Calculated properties

single Sr atom on free-standing monolayer 1H-WS2 with one S of the top layer substituted by O, landing site when arriving from above by r2SCAN+rVV10 (remark: this method missed its lab check) => z coordinate relative to the sheet's mid-plane 3.30 Å
a-InGaZnO (In:Ga:Zn = 5:1:3), Zn atom (bonded to 4 O; 2.97 Å from the defect) at an O vacancy holding one H (charge -1; as H on metal; the missing O was bonded to 2 In and 2 Zn; nearest metals In at 1.7 Å, In at 2.0 Å, Zn at 2.3 Å, Zn at 2.9 Å and Ga at 3.6 Å) by r²SCAN (remark: not checked against measurements; a learned potential made the glass; it may ionize in a larger cell; metals trap two of the electrons, and in HSE06 such forms are almost never as stable as charge +1; without the cell's charged background, about 0.2 eV higher per unit of positive charge; with the core hole its sign may differ) => Zn 1s binding energy shift in the initial-state approximation, relative to the Zn mean in the pristine film 0.00 eV, initial-state chemical shift of the Zn 1s XPS binding energy from the same atom's defect-free value -0.18 eV
gaseous Fe(allyl)2, name: bis(allyl)iron by G0W0@ωB97X-D3(BJ)//ωB97X-D3(BJ) (remark: not checked against measurements) => binding energy of occupied level 19, counted from the highest, with levels of like energy grouped 16.2 eV, binding energy of occupied level 20, counted from the highest, with levels of like energy grouped 18.4 eV, binding energy of occupied level 21, counted from the highest, with levels of like energy grouped 21.4 eV, binding energy of occupied level 22, counted from the highest, with levels of like energy grouped 25.0 eV
Al0.67Sc0.33N in the flat-layer P6_3/mmc-type hexagonal structure (planarity imposed), with Zn on 2.08% and Ti on 2.08% of cation sites, fully relaxed, single Al30Sc16TiZnN48 SQS by r2SCAN+rVV10 (remark: not checked against measurements) => energy relative to the wurtzite phase 63.7 meV per formula unit
an adlayer of CuCp on Al/Cu-terminated η2-CuAl(001) (axes b < c < a), 1.48 nm² cell by rev-vdW-DF2 => φ (coverage 4.7 nm⁻²) 4.54 eV, q_Bader per adsorbate (average, 4.7 nm⁻²) -0.60 e
transition state for diffusion of N into the Mo/Si-terminated tetragonal MoSi2(110) surface, N overlayer of 5.6 nm⁻² (3/cell), least-bound adatom between its lowest-energy sites at depth ≤ 2.15 Å and at 2.15–4.3 Å, the rest remaining on the surface by rev-vdW-DF2 => N vibrational frequency (lower of two transverse modes, frozen lattice) 405 1/cm, N vib. freq. (fixed host, higher of 2 modes ⊥ to path) 868 1/cm
titanium trialuminide (Al3Ti) (I4/mmm, no. 139), randomly distributed substitutional Ti on Al sites, D022 lattice, 8% of Al sites (6.2 per 100 sites overall), SCF started from a ferromagnetic guess by PBEsol (remark: relaxed without spin) => N(EF) 0.58 states/(eV atom)
(CH3)2NNH2* → N(CH3)2* + NH2* on C6H6/Mo(110) (C6H6 precoverage = 1.7 nm⁻²), surface cell area 1.75 nm² by optB88-vdW//rev-vdW-DF2 (remark: the same calculation in rev-vdW-DF2 missed its lab check on clean surfaces' barriers) => activation barrier relative to the adsorbed reactant 0.20 eV
4H-SiC (P63mc), Si on C's site next to Si on C's site, in its lowest form at each charge by DD-r2SCAN (remark: its two charges lie on unlike sites or axes; not checked against measurements) => (+1/0) charge transition level above the VBM 1.34 eV, d(ET − EV)/dp, +1/0 level 12 meV/GPa, ∂(E_CBM − ε(+1/0))/∂P -9 meV/GPa
α-germanium, N_Ge–Si_Ge pair, at the measured lattice, charge -1, Cs symmetry, local vibrational mode: the 3rd highest of 5, mainly a stretch of Ge-Si by r²SCAN => fraction of the mode's kinetic energy localized on the defect's Si atom 0.77, kinetic energy distribution (KED) fraction for one germanium atom 2.40 Å from the defect's silicon 0.18, angle of the mode eigenvector to a ⟨111⟩ axis at the defect's silicon atom 3 °
bixbyite In2O3 (Ia-3), Ga on In's site next to a vacancy of In, on the In site with 6 O neighbours at a mean 2.19 Å and the In site with 6 O neighbours at a mean 2.19 Å, net spin 1 μB at charge 0 and 0 μB at charge -1 by DD-r2SCAN => ΔQ (0/-1) 3.34 amu^½ Å, peak atomic displacement for the 0/-1 charge-state pair 0.14 Å
non-crystalline SnO2, reaction Sn-O + CH3OH → Sn-OCH3 + H-O of one molecule with one Sn-O bond, single 1.93 Å bond picked for low TS energy, attacked Sn 5-fold coordinated by O, leaving O 2-fold coordinated by Sn, bond angle at that O 141° by r2SCAN+rVV10 (remark: barely checked against measurements; a learned potential made the glass; other bonds change too; probably about 0.2 eV too low, to judge by coupled cluster on molecules; the search is unsure in glasses with a metal; the attacked bond doesn't fully break) => energy of the activated complex relative to the free gas and the bare glass 1.33 eV, activation energy Ea from the lowest-energy pre-reaction state at the bond 0.61 eV
added Mg atom in a-ZrO2, q = +2, midgap Fermi level, mean over the most stable site in each supercell by DD-PBE0 on r2SCAN geometries (remark: not checked against measurements; a learned potential made the glass) => solution energy referenced to the isolated Mg atom -5.68 eV
Ni(111) whose terrace holds 1.2 Br atoms per nm², etch step *NiBr + *Br → NiBr2(g) (the Ni is an adatom, and takes Br from the terrace), 0.83 nm² surface cell by transition-state theory on rev-vdW-DF2//r2SCAN+rVV10 (remark: not checked against measurements; a higher saddle may lie on the way; the products lie above the transition state) => log10(k/s⁻¹) for barrier crossing at 25 °C 11.5, log10(k/s⁻¹) for barrier crossing at 250 °C 11.9, log10(k/s⁻¹) for barrier crossing at 600 °C 12.2
Zr2Si (I4/mcm), antisite disorder, long-range order parameter 0.74, where 1 is ordered and 0 random by LDA on PBEsol geometries => N(EF) 0.68 states/(eV atom), excess energy per atom over the defect-free crystal 0.233 eV/atom
amorphous indium zinc oxide with an atomic In:Zn ratio of 5:1, O atom (neighbours In at 2.09 Å (which has 5 O), In at 2.12 Å (5 O), In at 2.24 Å (6 O), In at 2.50 Å (5 O); 2.54 Å from the defect) at interstitial H (charge -1; as H on metal; nearest metals In at 1.8 Å, In at 2.2 Å, In at 2.8 Å, In at 3.0 Å and In at 3.3 Å) by LAK ΔSCF on r2SCAN geometries (remark: not checked against measurements; a learned potential made the glass; the structure isn't a minimum in HSE06; usually not the lowest form at this charge; without the cell's charged background, about 0.2 eV higher per unit of positive charge) => XPS chemical shift ΔEb of the O 1s level relative to its mean in the defect-free film -0.22 eV
zincblende GeSi, point defect Li_Ge by r²SCAN => Li–Ge nearest-neighbour bond length for charge 0 2.50 Å, Li displacement from the ideal lattice site, charge state 0 2.26 Å
diamond cubic silicon (Fd-3m, no. 227), point defect Si_i, net spin moment: 0 μB for charge +2, 1 μB for charge +1 by DD-r2SCAN (remark: one charge is never the lowest (negative U); from an extrapolated curve; such barriers missed their lab check, and real ones can be far lower) => activation barrier for capture of an electron at charge +2, Marcus model 0.04 eV, Marcus hole-capture barrier, q = +1 0.07 eV
palladium monosilicide (PdSi) (Pnma, no. 62), unsupported Ø 0.87 nm nanowire with [010] axial orientation, made, 14 atoms/cell, cell formula Pd7Si7 by r²SCAN => N(EF) 0.483 states/(eV atom)
a-SiO2 with OSi(CH3)3 and OH surface densities of 2.1 and 2.1 nm⁻², band of the antisymmetric Si-C stretch of CH3 bonded to Si (mixed with the rock of CH3 bonded to Si; 5 modes per cell), cell area 1.5 nm² by rev-vdW-DF2 (remark: not checked against measurements; one small patch, and a learned potential made the glass; less sure, as it couples to atoms that were held) => infrared intensity per cell for polarization perpendicular to the surface 8.1 km/mol
gas-phase dissociation Ta(vinyl)Cl4 → Ta(vinyl)Cl3 + Cl by CCSD(T)//ωB97X-D3(BJ) (remark: not checked against measurements) => bond dissociation energy at 0 K 3.76 eV
gas-phase abstraction MoCp2Cl2 + SiCl3 → MoCp2Cl + SiCl4 by PW6B95-D3(BJ)//ωB97X-D3(BJ) (remark: the same calculation in ωB97M-V missed its lab check on transition metals' reaction enthalpies) => reaction enthalpy ΔHr (298 K) -162.0 kJ mol⁻¹
wurtzite GaN (P63mc), Fe on Ga's site next to Li on Ga's site, in its lowest form at each charge by HSE06 (remark: not checked against measurements) => formation enthalpy change ΔHf of the defect (q = -1, EF = E_VBM) at -1.5% hydrostatic volumetric strain 33 meV, formation enthalpy change ΔHf of the defect (q = -1, EF = E_VBM) at +1.5% hydrostatic volumetric strain -46 meV, formation energy at -2% (001) biaxial strain relative to the unstrained crystal, charge state -1, Fermi level at the valence band maximum -16 meV, formation energy at +2% (001) biaxial strain relative to the unstrained crystal, charge state -1, Fermi level at the valence band maximum -247 meV, change in defect formation energy at -1% strain under uniaxial stress along [100] for charge state -1, most favorable orientation, Fermi level at the VBM -40 meV, change in defect formation energy at +1% strain under uniaxial stress along [100] for charge state -1, most favorable orientation, Fermi level at the VBM -59 meV
gas-phase dissociative ionization e⁻ + Ga(NH2)(NHtBu)2 → Ga(NH2)(NHtBu) + NHtBu⁺ (rearranged) + 2 e⁻ by r2SCAN-D4//ωB97X-D3(BJ) (remark: not checked against measurements) => thermodynamic threshold (T = 0 K) 8.32 eV